Formula, Symmetry, System, Functional, Remark, Result
"Sc,H-codoped t-Hf0.5Zr0.5O2 (P42/nmc) with 3.12% Sc on the cation sublattice and 1.56% H on the anion sublattice", -, "unstressed, disorder represented by a single Zr16Hf15ScO63H quasirandom cell", HSE06 on r²SCAN+rVV10 geometries, the same calculation in r2SCAN+rVV10 missed its lab check, relative energy with respect to the ferroelectric Pca2_1 phase 52.2 meV per formula unit
clean MgO(100) surface, -, "one impact of a neutral 5 eV H atom, incident along the normal, aimed at a point 0.1 Å from the highest Mg atom, on a line that passes 0.10 Å from Mg at the top and 0.09 Å from O 2.1 Å below the top, slab at 0 K", r²SCAN molecular dynamics, "one trajectory, not a mean", maximum depth d_max of H below the topmost host atom (negative above it) -1.02 angstrom; smallest projectile–Mg internuclear distance during the collision 1.09 angstrom; smallest projectile–O internuclear distance during the collision 2.21 angstrom; highest single-atom magnesium recoil energy in the target 0.61 eV; highest single-atom oxygen recoil energy in the target 0.10 eV
reaction of Hf(OH)3(NHHf(OH)3) with H2O in water to yield Hf(OH)3(NH2) and Hf(OH)4, -, "1 molar in pure water, molecules treated as undissociated, explicit solvent omitted", ωB97M-V/C-PCM//B3LYP-D4, checked against only a few measurements, ΔG at 25 °C -67.6 kJ mol⁻¹
In-doped rutile TiO2 with 2 In replacing Ti and 1 O vacancy per 16 formula units, -, "energetically preferred among sampled configurations, mechanically free, P1 structure", PBEsol, not checked against measurements; the rutile cell can't hold a distortion that may lower it, "lowest optical phonon frequency at q = 0 (47-atom cell, no non-analytic correction) 64 cm^-1; Gamma-point frequency of the top optical branch (47-atom cell, nonanalytic term omitted) 830 cm^-1"
amorphous In-Ga oxide (In:Ga = 3:1), -, "In atom (bonded to 4 O at 2.05 to 2.15 Å), defect-free, quenched sample 8", LAK on r²SCAN geometries, "such values missed their lab check, which had only other elements; a learned potential made the glass", C_Q(¹¹⁵In) 215 MHz
HfO2 on (001) silicon, -, "Si dangling bond (backed by two Si and one O) with B in place of the Si (charge 0; 0.9 Å into the Si from the interface; nearest its centre are B at 0.0 Å, O at 1.4 Å and Si at 2.1 Å) in a stack", PBEsol on HSE06 geometries, atoms' shifts narrowly missed their lab check; one small model of the interface, "initial-state O 1s binding energy shift due to the defect, for a single atom 3.8 Å from the defect centre 0.01 eV; defect-induced Si 2p BE shift without final-state effects (mean of 3 atoms 3.9 Å from the defect center, lower signed value of the 2 site types there) -0.03 eV; defect-induced initial-state Si 2p binding-energy shift for one atom 3.9 Å from the defect center (higher-valued of 2 site types at that distance) 0.06 eV; initial-state O 1s binding energy shift due to the defect, for a single atom 3.9 Å from the defect centre -0.02 eV; initial-state O 1s binding energy shift due to the defect, for a single atom 4.0 Å from the defect centre -0.01 eV"
elementary step CH3OH* → CH2OH* + H* on CO-covered Ru(10-15) with 8.9 preadsorbed CO per nm², -, supercell area of 1.35 nm², r²SCAN+rVV10//rev-vdW-DF2, not checked against measurements; the search may have missed a lower arrangement of the layer, reaction energy for separately adsorbed reactants and products 0.10 eV
alpha-quartz germanium oxide, -, "(N_O + N_O) complex, charge-state-specific ground-state geometry", HSE06, the pair may not be bound; not checked against measurements, "ΔE^f (q = -2, EF = Ev, hydrostatic, ΔV/V0 = -1.5%) 18 meV; ΔE^f (q = -2, EF = Ev, hydrostatic, ΔV/V0 = +1.5%) -21 meV; change in defect formation energy at -2% biaxial strain in the (001) plane for charge state -2, with the Fermi level at the VBM 19 meV; change in defect formation energy at +2% biaxial strain in the (001) plane for charge state -2, with the Fermi level at the VBM -80 meV; formation enthalpy change of the defect in charge state -2 with uniaxial loading along [100] to -1% strain, preferred orientation, Fermi energy at the valence-band edge 14 meV; formation enthalpy change of the defect in charge state -2 with uniaxial loading along [100] to +1% strain, preferred orientation, Fermi energy at the valence-band edge -13 meV"
hydroxylated anatase TiO2(001) with 4.7 terminal OH/nm², -, "reaction OH* + EtOH → OEt* + H2O (surface group's replacement), 1.28 nm² supercell", transition-state theory on RPBE//r²SCAN+rVV10, not checked against measurements, "log10(rate/s⁻¹) per free site from the gas at 1 Torr, 100 °C -9.1; log10(rate/s⁻¹) per free site from the gas at 1 Torr, 200 °C -7.1; log10(rate/s⁻¹) per free site from the gas at 1 Torr, 300 °C -5.7; log10(rate/s⁻¹) per free site from the gas at 1 Torr, 400 °C -4.7; log₁₀ of the first-order rate constant for reaction from the adsorbed state, in s⁻¹, at 100 °C -0.6; log₁₀ of the first-order rate constant for reaction from the adsorbed state, in s⁻¹, at 200 °C 2.2"
reaction Ni(tmeda)(CH3)Cl* + H* → Ni(tmeda)Cl* + CH4* on Al-terminated Ni2Al3(10-11), -, tmeda: tetramethylethylenediamine, RPBE//rev-vdW-DF2, "a bond is so stretched that an adsorbate may be little more than its pieces; the barrier may be far too high, as the path may not begin at the reactant's lowest pose; only an estimate, as no saddle converged; further bonds break past the saddle", reaction barrier referenced to the separately adsorbed reactants 2.35 eV
Ni on Al sites at the coincidence-matched interface of N-terminated wurtzite AlN(000-1) with NiAl(110), -, "substituting for Al 3.0 Å from the interface plane, one antisite atom per 0.93 nm², matched at 8:11 surface cells, rotated by 12.4°, AlN strained by 3.7% and -2.7%", r2SCAN, "not checked against measurements; an idealized interface, with no sites tried inside the AlN", segregation energy relative to a substitutional site in bulk NiAl (negative = favorable segregation) -0.46 eV
amorphous In-Zn oxide (In:Zn = 1:2), -, "O atom (bonded to 2 In and 2 Zn; 2.73 Å from the defect) at an O vacancy with one H 2.5 Å away (charge -1; as H on metal; the missing O was bonded to 1 In and 3 Zn; the metals nearest to the vacant site are In at 1.6 Å, Zn at 1.8 Å, Zn at 1.8 Å, Zn at 2.1 Å and In at 3.4 Å)", HSE06 on r²SCAN geometries, "such values missed their lab check; a learned potential made the glass; it may ionize in a larger cell; metals trap two of the electrons, and in HSE06 such forms are almost never as stable as charge +1", oxygen-17 quadrupolar coupling C_Q 2.07 MHz
amorphous indium gallium oxide with an atomic In:Ga ratio of 1:2, -, "O atom (bonded to 2 In and 2 Ga; 2.30 Å from the defect) at an O vacancy holding one H (charge +1; as H on metal; the missing O was bonded to 1 In and 3 Ga; nearest metals Ga at 1.9 Å, Ga at 1.9 Å, Ga at 2.2 Å, In at 2.3 Å and Ga at 3.4 Å)", LAK on r²SCAN geometries, such values missed their lab check; a learned potential made the glass, oxygen-17 quadrupolar coupling C_Q -2.50 MHz
"aminated monoclinic HfO2(001), with 3.8 bridging NH2 and 3.8 bridging OH per nm²", -, "C atom (bonded to 2 O, and to O of the surface) of intact adsorbed CO2, coverage 0.95 per nm²", HSE06 ΔSCF on r²SCAN+rVV10 geometries, "its lab check passed, but had no case like this; the surface is metastable, as it has a lower form; at best metastable, as a reacted form is lower; less sure, as electrons probably drifted into a level that the hole pulls down", "C 1s core-level binding energy (CLBE, from the surface's pre-adsorption vacuum level, aligned to one measured peak) 293.87 eV"
low-cristobalite SiO2(101) (single-silanol coverage: 4.9 nm⁻²), -, "band of the O-H stretch of OH bonded to Si (one mode per cell) at the reacting site before the step O-SiMe3* + BCl3 → O-BCl2* + SiMe3Cl (earlier: SiMe3(NMe2) binds at O-H and loses NMe2 as HNMe2), 1.6 nm² surface cell", r²SCAN+rVV10, -, average length of the bonds undergoing the stretching vibration 0.963 angstrom; Cartesian interatomic force constant along the bond 48.9 eV/Å²
nickel disilicide, Fm-3m, "vacancy-mediated migration of silver, substituting for Si, as a complex with a vacant Si site", optB86b-vdW on r²SCAN geometries, not checked against measurements, solute–vacancy binding enthalpy at 0 K (positive when the pair is bound) -0.27 eV